{"compound": "Ge2SSe", "system": "Al substituting for Ge (next to 2 S and 1 Se) in a sheet, 12.5% Al", "method": "PBEsol", "height difference Δz between the highest and lowest atoms [angstrom]": 2.907, "mean dopant–neighbour distance over the 3 closest atoms [angstrom]": 2.415, "relative change in area per atom [%]": -0.736}